Simulation summary

LiLa2LuSi2O8F2 (P21) | HSE06 | calculated energy band gap 6.60 eV
SrCa2Pb4S7 (P1) | HSE06 with spin-orbit coupling where it matters, at 300 K | valence-band DOS effective mass md* from HSE06 0.93 mₑ
CuMoO56Ti15Y15 (#5) | r2SCAN | ΔHf -3.52 eV per atom
Ca5Ge4Mg4 (#87) | r2SCAN | ΔHf -0.57 eV per atom
La3N6O5PrSi4 (#198) | r2SCAN | incompressibility 129 GPa
Cr4ReB3 (I4/mcm) | r2SCAN | calculated energy band gap 0.00 eV
orthorhombic dibismuth triselenide (#62) | r2SCAN+rVV10 | ΔHf -0.36 eV per atom; vs measured: Bi2Se3 (R-3m): formation enthalpy -33.45 kcal/mol (298 K, thermochemical measurement)
KNO3 (Pmmn), (100) surface | r2SCAN+rVV10 | ionisation energy 5.78 eV